- θ-Al2O3 (C2/m), vacancy of O, charge +1, spin 1/2, on the O site with 3 Al at a mean 1.83 Å, about Cs symmetry, nucleus: Al with 5 O at 1.84 to 1.97 Å, 3.43 Å from the atom with the most spin, mean of 2 alike: r²SCAN on HSE06 geometries (remark: this charge is never the stable one) quadrupole coupling eQVzz/h of ²⁷Al 7.87 MHz, net spin on the atom (in its Voronoi cell) 0.119 electrons
- wurtzite AlN (P63mc), P on Al's site, charge +1, spin 1/2, about Cs symmetry, nucleus: Al with 4 N at 1.87 to 1.98 Å, 2.86 Å from the atom with the most spin, mean of 2 alike: PBEsol on HSE06 geometries (remark: this charge is never the stable one) quadrupole coupling eQVzz/h of ²⁷Al 4.92 MHz, net spin on the atom (in its Voronoi cell) 0.046 electrons